DFT results

compound	space group	system	functional	remark	result	measured
AgAlTe2O8	P2/c	-	GGA-PBEsol	-	volume 11.6 Å3/atom	-
ZrGeS3Se	P3m1	-	LDA	doubtful: it includes the strain energy of another functional's geometry	E_form -1.03 eV/atom	-
PbSb2Te4	-	two-dimensional (2D) nanosheet	vdW-DF	-	VBM depth below vacuum 5.31 eV	-
rhombohedral BaTiO3	-	-	GW (G0W0@LDA)	-	computed direct gap Eg,dir 4.786 eV	BaTiO3 (tetragonal, P4mm): smallest direct gap 3.05 eV (single crystal, 298 K, from k^2 extrapolation, optical absorption edge)
ordered In0.5Al0.5P0.75As0.25	R3m	-	GGA-PBE	-	electron effective mass 0.10 mₑ	-
BaCoHfO4	I4mm	-	GGA-PBEsol	-	volume 12.9 Å3/atom	-
HgZn2Sn	F-43m	-	GGA-PBEsol	-	volume 20.2 Å3/atom	-
SiGe	P21	-	r²SCAN	-	volume 21.4 Å3/atom	-